## Ca₃V₂O₈ (calcium orthovanadate) (space group No. 12), -2.25% uniaxial strain along [010]
DFT-PBEsol results
remark: doubtful
hole conductivity effective mass (directional harmonic mean): 2.341 m0

## BiTlF₆ (space group No. 225), +2.4% uniaxial strain along [001], other dimensions held
DFT-r2SCAN results
hole conductivity effective mass (directional harmonic mean): 0.751 m0
energy difference ΔE with respect to the unstrained lattice: 5.828 meV/atom
uniaxial tensile stress (negative in compression): 3.958 GPa

## Li₂BaNb₂O₇ (space group No. 139)
DFT-PBEsol results
hole conductivity effective mass (directional harmonic mean): 1.489 m0

## Cd2Zn2S3Te (space group R3m)
HLE16 results
hole conductivity effective mass (directional harmonic mean): 0.451 m0

## CsRbBr₂Cl₄ (space group No. 166)
MS0 results
remark: doubtful
hole conductivity effective mass (directional harmonic mean): 2.629 m0

## Sc₂NbVO₈ (space group No. 119)
DFT-r2SCAN results
hole conductivity effective mass (directional harmonic mean): 3.289 m0

## SnO (space group Pmn21), +4.5% shear strain between [100] and [001]
rev-vdW-DF2 results
hole conductivity effective mass (directional harmonic mean): 0.885 m0
energy difference ΔE with respect to the unstrained lattice: 2.863 meV/atom
τ: 1.063 GPa

## Sc₂GeO₄ (space group No. 227)
DFT-r2SCAN results
hole conductivity effective mass (directional harmonic mean): 1.178 m0

## Zn₃CdGa₂N₂O₄ (space group No. 1), +1.5% uniaxial strain along [100]
DFT-PBEsol results
hole conductivity effective mass (directional harmonic mean): 0.378 m0
energy difference ΔE with respect to the unstrained lattice: 1.655 meV/atom
uniaxial tensile stress (negative in compression): 3.012 GPa

## Cu₂Mo₂O₇ (space group No. 2)
DFT-PBEsol results
hole conductivity effective mass (directional harmonic mean): 1.913 m0
G_Hill: 18.66 GPa
Young's modulus (Voigt–Reuss–Hill average): 50.79 GPa
VRH Poisson's ratio: 0.361
polycrystalline longitudinal sound velocity: 3.997 km/s

## C₈H₆Te₂ (space group No. 14)
r2SCAN+D4 results
remark: doubtful
hole conductivity effective mass (directional harmonic mean): 1.548 m0

## C₂₆H₂₆Cl₂N₂S₃ (space group No. 2)
r2SCAN+D3(BJ) results
remark: doubtful
hole conductivity effective mass (directional harmonic mean): 6.245 m0